Task: estimate the binary-encounter-Bethe (BEB) theory on G0W0 levels//ωB97X-D3(BJ) result for gaseous RuMe(CO) (name: carbonyl(methyl)ruthenium) (remark: not checked against measurements).
Answer: peak total electron-impact ionization cross section 14.2 Å² and electron energy at the peak of the ionization cross section 74 eV

Q: What does harmonic transition-state theory on RPBE//rev-vdW-DF2 give for the reaction Ru(C2H5)Cp(CO)2* → Ru(CH3CH)Cp(CO)2* + H* on Ru(0001) precovered with 7.5 NH per nm² (1.59 nm² cell) (remark: the layer has a lower arrangement that the search missed; only an estimate, as no saddle converged; may be too fast, as any rise to the separated fragments isn't counted; the reactant is unbound in this method, so this means little)?
A: The log10 of the forward rate constant in s⁻¹ (200 °C) is 3.5, the log10 of the forward rate constant in s⁻¹ (300 °C) is 5.1 and the log10 of the forward rate constant in s⁻¹ (400 °C) is 6.3.